{"formula": "diffusion of the pair of substitutional P and a vacancy on Al sites along the Σ3 (112)[1-10] symmetric tilt grain boundary in L12 Al3Sc", "xc": "PBEsol", "remark": "not checked against measurements", "segregation energy relative to the same defect in bulk Al3Sc (negative = favourable) [eV]": -1.42}